{"formula": "fivefold-coordinated site on the α-AlF3 (01-12) surface", "case": "reaction Al* + 3 F* + 3 SiH4(g) → Al vacancy + AlH3(g) + 3 SiH3F(g) at a top Al atom (originally bonded to 5 F), 1.92 nm² surface cell", "xc": "ωB97M-V//r2SCAN+rVV10", "remark": "r2SCAN+rVV10 missed its lab check on which materials etch", "energy change of the overall reaction per etched atom [eV]": 7.20}